DFT results

| Formula | Space group | System | Theory | Remark | Result |
|---|---|---|---|---|---|
| Gd3NbO7 | P-1 | (102) surface, ending in O over O and O, from the bulk band edges | HSE | - | electron affinity 2.92 eV |
| GaN | - | nearest-neighbor B_Ga–Be_Ga pair | HSE | - | acceptor level (0/-) above E_v 0.94 eV; acceptor level (0/-) below E_c 2.26 eV |
| AsLaO2Ti | Cmcm, orthorhombic | (001) face, terminated by a half layer of LaAs over O | r²SCAN | - | γ_surf 1.40 J/m² |
| F7SrTa | P21/m, monoclinic | (010) face, terminated by F over F and SrTaF3, from the bulk band edges | r²SCAN | - | valence band maximum below the vacuum level 9.91 eV |
| AlLa2Pd3Si4 | P-4m2, tetragonal | (001) face, terminated by a half layer of La over Pd | r²SCAN | - | E_vac − E_F 1.76 eV |
| GeO5Pb3 | P21, monoclinic | Tl_Pb defect, Wyckoff position 2a at (0.01, 0, 0.02), chemical potentials most favourable to the defect | r2SCAN with HSE06 band edges | - | defect formation energy with E_F halfway between the VBM and CBM 0.23 eV |
| Cd4TeSe3 | Pmm2 | (010) surface, ending in CdSe over CdSe and CdSe, from the bulk band edges | r2SCAN+rVV10 | - | electron affinity 4.85 eV |
| MoSi2-type Ti2Zn | - | (101) face, terminated by Ti over Zn | r²SCAN | - | outward shift δz of outer Ti atoms with respect to mid-slab -0.21 Å |
| As2S2Se | P21/c, monoclinic | V_As defect, 4e site (0.29, 0.67, 0.98) | r2SCAN+rVV10 with HSE06 band edges | - | zero-phonon line energy E_ZPL for capture of an electron by the defect with charge 0 0.98 eV; relaxation energy for electron capture in charge state 0 0.68 eV |
| cubic Y2O3 | Ia-3 | Ca on Y's site next to a vacancy of Y | PBE0 | - | pairing energy (positive means attraction) for (Ca_Y–V_Y)^3- formed from Ca_Y^- + V_Y^2- -0.27 eV |
| P3-NaS2V | - | (10-11) face, terminated by S over Na and V | r²SCAN | - | E_vac − E_F 4.29 eV |
| perovskite CaS3Zr | Pnma, orthorhombic | Ca_i defect, at the defect's most favorable μ limit | r2SCAN with HSE06 band edges | further charges may be stable | defect formation energy with E_F halfway between the VBM and CBM 1.44 eV |